- polar o-phase (Pca21) Hf0.5Zr0.5O2 (011) film with 8 layers of metal ions and vacuum on both sides, slab with 3 additional O per side in a 37 Å² cell forming surface peroxide, c as the polar axis, Hf planes alternating with Zr planes: r2SCAN+rVV10 (remark: not checked against measurements) mean bond length of O bound to 3 cations (at the polarization's positive face) 2.07 Å, mean Bader charge of O bound to 3 cations (at the polarization's positive face) -1.30 e, mean bond length of peroxide O bound to 1 cation (at the polarization's positive face) 2.02 Å, mean Bader charge of peroxide O bound to 1 cation (at the polarization's positive face) -0.52 e, mean bond length of peroxide O bound to 2 cations (at the polarization's positive face) 2.25 Å, mean Bader charge of peroxide O bound to 2 cations (at the polarization's positive face) -0.69 e